{"compound": "LuCu2GeP", "space_group": "I4mm", "method": "HSE06 hybrid DFT", "DOS within ~0.2 eV of E_F [states/eV per atom]": 0.394}
{"compound": "trigonal CrV₂WN₄", "space_group": "P3m1, #156", "system": "P3m1 order with 14% unlike pairs", "method": "DFT (PBEsol)", "DOS within ~0.4 eV of E_F [states/eV per atom]": 0.502, "total energy with respect to the P6̄m2 configuration with 18% unlike-atom pairs [meV/atom]": 6.188}
{"compound": "ZrTi3Si3Ge", "space_group": "Pm", "method": "PET-MAD-S 1.6 (machine-learned potential)", "minimum optical phonon frequency ω_min at the Γ point (imaginary modes negative) [1/cm]": 133.1}
{"compound": "Hf3NiRh2", "space_group": "P4/mmm", "method": "r2SCAN meta-GGA", "V/N [Å3/atom]": 16.9}
{"compound": "orthorhombic W₃Co₃Pt₂", "space_group": "Pmm2, #25", "method": "EAM (force field)", "V/N [Å3/atom]": 14.9}
{"compound": "Pb2TaNbO7", "space_group": "Amm2", "method": "SevenNet-l3i5 (machine-learned potential)", "minimum optical phonon frequency ω_min at the Γ point (imaginary modes negative) [1/cm]": -118.4}
{"compound": "tetragonal Nb₇Si", "space_group": "I4/mmm, #139", "method": "DFT-LDA", "theoretical energy band gap [eV]": 0.00}
{"compound": "rhombohedral Co₄PtRh₃", "space_group": "R3m, #160", "method": "PBEsol+DMFT", "highest long-lived on-site d-electron moment in the paramagnetic (PM) phase [μB]": 0.980, "maximum equal-time d-shell moment [μB]": 1.692, "ratio of the quasiparticle effective mass to the band mass": 2.091}
{"compound": "trigonal CsPdO₆Br", "space_group": "P312, #149", "method": "DFT (PBEsol)", "Hill shear modulus [GPa]": 25.36, "Hill Young's modulus E_H [GPa]": 66.32, "c11 [GPa]": 152.2, "c12 [GPa]": 69.18, "c13 [GPa]": 19.72}
{"compound": "tetragonal LiAg₂TaSe₄", "space_group": "I4̄, #82", "method": "r2SCAN meta-GGA", "hole eff. mass (directional harmonic avg.) [m0]": 0.872}
{"compound": "tetragonal ZnMnGe", "space_group": "P4/nmm, #129", "system": "on the lattice of MgMnGe", "method": "WC", "theoretical energy band gap [eV]": 0.00}
{"compound": "rhombohedral Ir₃PtCu", "space_group": "R3m, #160", "system": "at 2.5 GPa", "method": "r2SCAN meta-GGA", "V/N [Å3/atom]": 13.9}